DFT results

AuCu2SiS4 (No. 121), (100) surface, slab thickness = 8.0 Å
functional: HSE06
computed band gap: 0.00 eV

InAu2Sb (No. 166), (11-20) surface, slab thickness = 4.2 Å
functional: PBEsol+D3
computed band gap: 0.00 eV

Ti3C2N (No. 71), (010) surface, slab thickness = 10.6 Å
functional: r2SCAN
computed band gap: 0.00 eV

Ti2Pd2Sn (No. 166)
functional: HSE06
computed band gap: 0.00 eV

Cs2GeCl3Br (Fmm2)
functional: GAM
computed band gap: 2.10 eV

CsSnS3, (110) film, thickness ≈ 7 Å, Te substituted for the outermost S
functional: HISS
computed band gap: 2.87 eV

Sn5S6 (No. 12), (010) surface, slab thickness = 16.9 Å
functional: r2SCAN+rVV10
computed band gap: 0.37 eV

SrCa2Al, (110) film, roughly 8 angstroms thick, using the ordered phase's crystallographic axes, outermost calcium atoms replaced by yttrium
functional: AM05
computed band gap: 0.00 eV

RuPdAs (No. 216), (110) surface, slab thickness = 6.1 Å
functional: HSE06
computed band gap: 0.00 eV

Mg3NiIn3Ge2 (No. 189), (10-10) surface, slab thickness = 18.8 Å
functional: HSE06
computed band gap: 0.00 eV

In2AlP3 (No. 36), (110) surface, slab thickness = 4.0 Å
functional: PBEsol
computed band gap: 2.15 eV

U2N2Te (No. 139)
functional: PBEsol+SOC
computed band gap: 0.00 eV

Fe2Ni3Cu (No. 123), (110) surface, slab thickness = 7.0 Å
functional: HSE06
computed band gap: 0.00 eV

Tl2MnSiSe4 (I-42m)
functional: HISS
remark: not the ground state
computed band gap: 1.26 eV

CaV2O6 (No. 15), (110) surface, slab thickness = 14.0 Å
functional: r2SCAN
computed band gap: 3.31 eV

InAl2NAs2 (P3m1), (11-20) surface, 7.7 Å film
functional: r2SCAN
computed band gap: 1.21 eV